Simulation summary

compound, symmetry, method, remark, energy of mixing from TeO3 and SeO3 in the Pnna structure [meV/atom]
TeSeO6, Pnn2, DFT-LDA, doubtful: it includes the strain energy of another functional's geometry, 5.014